| compound | symmetry | lab value | method | bulk modulus B [GPa] |
|---|---|---|---|---|
| Fe2Pt3Ni3 | Pmmm | - | EAM (force field) | 194 |
| WPb2 | P6_422 | - | r2SCAN | 104 |
| Al4Sb3P | P-43m | - | PBEsol | 60 |
| ordered BiIn0.5Ga0.5O3 | P-6m2 | - | MACE-MPA-0 (machine-learned potential) | 134 |
| ordered Ta0.5Nb0.5N | P3m1 | - | PET-OMAD-S (machine-learned potential) | 298 |
| In2AlP2As | P3m1 | - | r2SCAN | 71 |
| Cd2AsCl | P3m1 | - | PBE+D3(BJ) | 31 |
| spinel MgRh2O4 | Fd-3m | - | PBEsol | 187 |
| Ga3AsSb2 | I-4m2 | - | MACE-MPA-0 (machine-learned potential) | 51 |
| Sc5InN6 | P2/m | - | PBE | 192 |
| CdHgBe3Se5 | Imm2 | - | PET-MAD-S 1.6 (machine-learned potential) | 63 |
| copper | - | bulk modulus 137.8 GPa | PBEsol | 168 |